DFT results

compound  case  functional  remark  ΔEr (each adsorbed species calculated separately) [eV]
reaction Ni(dmap)* + O* → Ni(CH3N(CH2)CH2CH(CH3)O)* + OH* on Ni(111)  dmap: 1-dimethylamino-2-propoxide  rev-vdW-DF2  this method puts whole depositions too far uphill  0.24